Pb4SSeTe2 (space group Imma, No. 74), +1.5% shear, axes [010] and [001]; GFN1-xTB (tight binding); strain energy 0.320 meV per atom; shear stress τ 0.252 GPa
LaPdSi2 (space group Cmcm, No. 63), +2.25% biaxial strain parallel to (001); HISS+SOC; strain energy 11.08 meV per atom; average in-plane stress (σxx + σyy)/2 (tensile > 0) 3.933 GPa
SiO2 (space group Cc, No. 9), +1.5% (001) biaxial strain, out-of-plane dimension fixed; DFT-PBEsol; strain energy 0.984 meV per atom; average in-plane stress (σxx + σyy)/2 (tensile > 0) 0.965 GPa
Rh3Co13 (space group Cmm2, No. 35), -1% biaxial strain parallel to (010); DFT-PBEsol (remark: doubtful); strain energy 3.796 meV per atom